Calculated properties

When Al substituting for Zn (next to 1 Se and 3 Te) in MgZn3Se2Te2 in P3m1 (1 in 12) is calculated with r²SCAN, the theoretical widest DOS gap near the Fermi level EF is 1.313 eV and the theoretical HOMO-LUMO gap is 0.000 eV.